Simulation summary

- HfTi7N4 (space group Amm2), S substituting for N (site 1 of 3), 1 in 8: PBEsol substitution energy 1.82 eV
- La2CdSi(010) (space group Amm2, orthorhombic), 4.5 Å film: PBE mean distance to the nearest neighbour 2.876 Å, distance between the film's outermost nuclei 2.770 Å, shortest distance between two atoms 2.766 Å
- InAl5N6 (space group Pm, monoclinic): PET-MAD-S 1.6 (machine-learned potential) volume 11.2 Å³ per atom
- L12 Pt3Zn(111) (space group Pm-3m, cubic), 8.9 Å film: optB88-vdW (remark: doubtful: it includes the strain energy of another functional's geometry) surface energy 1.63 J/m²
- ordered Hf0.5Zr0.5(11-20) (space group P-6m2, hexagonal), 9.5 Å film: PBE work function 2.60 eV
- Sn2Ge2TeSe3, 2D sheet: PBE (remark: doubtful) electron affinity 3.78 eV
- MnP-type PdGe(100), 8.6 Å film: PBEsol calculated band gap 0.00 eV
- ordered Sn0.25Ge0.375Si0.375 (space group P3m1, trigonal), Mn substituting for Si (site 3 of 3), 1 in 12: rSCAN (remark: doubtful: it includes the strain energy of another functional's geometry) substitution energy 0.98 eV
- ZrO2, (100)-oriented slab, about 8 Å thick: HSE06@PBE calculated band gap 5.49 eV
- Y2Sc2InN5(100) (space group C2/m, monoclinic), 19.2 Å film: HSE06 ionization potential 3.11 eV
- B20 MnSi(001) (space group P213, cubic), 8.9 Å film: LDA density of states within about 0.2 eV of the Fermi level 0.799 states/eV per atom, spin polarisation near the Fermi level -18.88 %, largest spin moment on one atom 2.396 μB
- Al3As2Sb(100) (space group I-4m2, tetragonal), 8.3 Å film: PBE calculated smallest direct gap 1.237 eV
- NbWSe4 (space group P-6m2, hexagonal), Sb substituting for Se (next to 3 Nb), 1 in 16: LDA density of states within about 0.4 eV of the Fermi level 0.389 states/eV per atom
- SnO2(0001) (space group P3221, trigonal), 6.3 Å film: HSE06 electron affinity 5.99 eV [experiment: SnO2 (P42/mnm): electron affinity 4.8 eV]
- α-SnO, 2D sheet, 4 layers: r2SCAN+D3(BJ) ionization potential 4.28 eV [experiment: SnO (P4/nmm): ionisation energy 4.65 eV (film, p-type, measured in air, photoelectron spectroscopy in air)]
- Mo2STe3 (space group P3m1), P substituting for S, 1 in 4: rev-vdW-DF2 calculated gap between filled and empty levels 0.000 eV
- 2H Cu3Al martensite(100), 8.3 Å film: PET-OMat-S (machine-learned potential) surface energy 1.38 J/m²
- YSc3B8 (space group P6/mmm): r2SCAN formation energy -0.81 eV per atom
- Ta2O5 (space group Cmmm, orthorhombic), N substituting for O (site 1 of 3), 1 in 20: PBE (remark: doubtful: it includes the strain energy of another functional's geometry) substitution energy 4.92 eV
- ZnSe (space group I-4m2), I substituting for Se, under -1% of biaxial strain in the (001) plane, 1 in 16: PBE+D3 (remark: doubtful: it includes the strain energy of another functional's geometry) substitution energy 1.80 eV
- CsI (space group Fm-3m, cubic), Se substituting for I, 1 in 16: PBEsol substitution energy 2.81 eV
- Li3Sc2AlAs3I3 (space group P31m, trigonal): PBE lattice constant a 6.954 Å, lattice constant c 7.183 Å, density 4.102 g/cm³, mean distance to the nearest neighbour 2.660 Å, shortest distance between two atoms 2.438 Å
- antiperovskite Ti3TlC, neutral vacancy on the Tl sublattice, 35-atom cell: PBEsol mean outward shift of the defect site's first shell of neighbours -0.032 Å, largest shift of a host atom 0.035 Å
- rock-salt CdS(110) (space group Fm-3m, cubic), 5.7 Å film: LDA work function 4.91 eV [experiment: CdS (P63mc): work function 5.01 eV]